Simulation summary

the reaction N2H4* → NH2NH* + H* on Ir(111) precovered with 1.9 hfac per nm², 1.61 nm² cell, hfac: hexafluoroacetylacetonate by harmonic transition-state theory on RPBE//rev-vdW-DF2 (remark: the barrier may be too high, as the path starts above the reactants' lowest state) -> log10 of the forward rate constant in s⁻¹ (200 °C) 5.7, log10 of the forward rate constant in s⁻¹ (300 °C) 7.0, log10 of the forward rate constant in s⁻¹ (400 °C) 8.0, log10 of the backward rate constant in s⁻¹ (300 °C, per site at unit coverages) 4.4